DFT results

Au2Co3Ru4 (space group Fmm2, orthorhombic); LDA (remark: not the ground state; doubtful: it includes the strain energy of another functional's geometry); mixing enthalpy with respect to I4/mmm Ru4Au5 and I4/mmm Ru4Co5: 61.68 meV/atom